Calculated properties

transition-state theory on HSE06-D3(BJ)//r2SCAN+rVV10 with a ωB97M-V cluster correction gives the etch step (*Ge)2(*GeH)Ge(NH2) + HF(g) → (*Ge)2GeF(NH2) + *GeH2 (HF breaking the Ge-Ge dimer bond) on Ge(100)-(2×1), with one H on each dimer atom (1.28 nm² cell) (remark: r2SCAN+rVV10 missed its lab check on barriers; a higher saddle may lie on the way) a log10 of the rate of crossing the barrier in s⁻¹ (from the gas at 1 Torr, per free site, 250 °C) of -5.6, a log10 of the rate of crossing the barrier in s⁻¹ (from the gas at 1 Torr, per free site, 600 °C) of -1.9, a log10 of the rate constant of crossing the barrier in s⁻¹ (from the adsorbed state, 25 °C) of -12.7, a log10 of the rate constant of crossing the barrier in s⁻¹ (from the adsorbed state, 250 °C) of -1.5 and a log10 of the rate constant of crossing the barrier in s⁻¹ (from the adsorbed state, 600 °C) of 4.6.